- LiRhIn₂ (Fm3̄m, no. 225): r2SCAN mean atomic volume 17 A^3/atom
- WNbC₂ (Pmm2, no. 25): LDA (remark: doubtful: it includes the strain energy of another functional's geometry) ΔH_f -0.2 eV per atom
- Fe3NiB2 (Fmm2), -2% biaxial strain in the (001) plane: PET-OMat-S (machine-learned potential) mean atomic volume 9 A^3/atom
- Sc2MnS4Cl2 (I4/mmm), +2.25% shear strain between [110] and [001]: PW91 (remark: doubtful: the average over energy may be far from the value at the Fermi level itself, and can even change the other way) spin polarization around the Fermi energy 89.38 %
- Sn₂GeSiO₈ (I4̄, no. 82): HSE06@PBE calculated E_gap 3.5 eV
- GeS (F-43m): PBE (remark: doubtful: it includes the strain energy of another functional's geometry) ΔH_f 0.0 eV per atom [lab value: GeS (Pnma): formation enthalpy = -69 kJ/mol (298 K)]
- TaWCSi (C2/m, no. 12), (001) in-plane biaxial strain of +1.2%: PBEsol maximum first-shell bond length around silicon 2.645 Å, strain perpendicular to the (001) plane -0.709 %
- WPCl (P-6m2), at 1 GPa: PBE+D3(BJ) change in cell volume -1.513 %
- HfZrO₄ (R3̄m, no. 166): r2SCAN effective mass of electrons 0.98 m_0
- TlBiO₃ (Pm3̄m, no. 221): PBEsol Voigt-Reuss-Hill Poisson ratio ν_VRH 0.285, polycrystalline longitudinal sound velocity 4.334 km s⁻¹, aggregate shear-wave velocity V_S 2.377 km s⁻¹, elastic Debye temperature θ_D 317.9 K
- CoF3 (R-3c), +5.4% shear strain between [11-20] and [0001]: PBE (remark: doubtful) density of states N(E) averaged over approximately E_F ± 0.2 eV 0.869 states/eV per atom
- SrMn₂V₂O₈ (R3̄, no. 148): r2SCAN calculated k-mesh bandgap (can be wider than the actual bandgap, values under 0.1 eV given as 0) 2.00 eV
- CdHgAsCl (P3m1): MACE-MPA-0 (machine-learned potential) (remark: without LO-TO splitting) highest-frequency Γ mode without LO–TO splitting 195 cm-1
- Mn₂Fe₂CoNi₃ (P4mm, no. 99), (001) in-plane biaxial strain of -1.5%: PBEsol strain perpendicular to the (001) plane 1.571 %
- HfO₂ (P3̄m1, no. 164): PBE+D3(BJ) a-axis length 3.227 Å, length of lattice vector c 4.633 Å, ρ_calc 8.365 g/cc, average nearest-neighbour interatomic distance 2.098 Å [lab value: HfO2 (phase not stated): density = 10.108 g/cm³ (X-ray diffraction)]
- rutile VO2 (P42/mnm), +1.2% uniaxial strain along [001]: PBE net spin moment 0.3 μ_B/atom
- GaAlP2 (P3m1): PW91 mean atomic volume 21 A^3/atom
- YNi₂Si₂ (I4/mmm, no. 139), (001) in-plane biaxial strain of +2.25%: PBEsol density of states N(E) averaged over approximately E_F ± 0.2 eV 0.564 states/eV per atom, elastic strain energy 10.06 meV/atom, ⟨σ_∥⟩ (tension positive) 4.785 GPa
- Ir₃Co₅Si₈ (Cm, no. 8): MACE-MPA-0 (machine-learned potential) lowest zone-centre optic mode frequency (negative when imaginary) 55.48 cm-1
- Ga₂Al₃P₅ (R3m, no. 160): PET-OMAD-S (machine-learned potential) mean atomic volume 20 A^3/atom
- rutile TiO2 (P42/mnm), -0.5% biaxial strain in the (001) plane: r2SCAN a-axis length 4.574 Å, length of lattice vector c 2.963 Å, ρ_calc 4.279 g/cc, average nearest-neighbour interatomic distance 1.948 Å, shortest O–neighbor distance in the first coordination shell 1.948 Å, maximum first-shell bond length around oxygen 1.969 Å [lab value: unstrained TiO2 (rutile, P42/mnm): a = 4.58, c = 2.95 Å, density = 4.1 g/cm³ (powder)]
- Al2SeS (Pmn21): PBEsol ρ_calc 2.826 g/cc, average nearest-neighbour interatomic distance 2.368 Å, a-axis length 3.697 Å, b-axis lattice constant 9.403 Å, length of lattice vector c 5.579 Å, mean Al-site bond distance (CN = 4) 2.426 Å
- Bi₂O₂Te (R3̄m, no. 166): PBE+D3(BJ) density of states N(E) averaged over approximately E_F ± 0.2 eV 0.170 states/eV per atom
- monoclinic AlNbO₄ (C2/m, no. 12), +0.5% strain applied along the [100] axis: PBE mean atomic volume 12 A^3/atom
- Na₄Ag₄SeSTe₂ (I4mm, no. 107), (001) in-plane biaxial strain of +2.4%: r2SCAN strain perpendicular to the (001) plane -2.083 %
- KInP₂S₇ (C2, no. 5): HSE06@PBE calculated E_gap 3.1 eV
- MgBe₄Au₃ (R3, no. 146): MACE-MPA-0 (machine-learned potential) (remark: without LO-TO splitting) highest-frequency Γ mode without LO–TO splitting 443 cm-1
- InAlAsSb (R3m, no. 160): vdW-DF-C09 ΔH_f -0.1 eV per atom
- Li₂NiCuO₄ (Imma, no. 74): PBE+U density of states N(E) averaged over approximately E_F ± 0.4 eV 0.286 states/eV per atom, spin polarization around the Fermi energy 93.67 %, maximum local spin moment 0.956 Bohr magnetons
- Zr₂Se₃S, ultrathin sheet: LDA effective mass of electrons 0.33 m_0
- CsCl-type TiCo, -2.25% [111] uniaxial strain, lateral dimensions fixed: SCAN net spin moment 0.4 μ_B/atom
- alpha-GeSe: LDA calculated E_gap 0.6 eV [lab value: band gap = 1.08 eV (indirect)]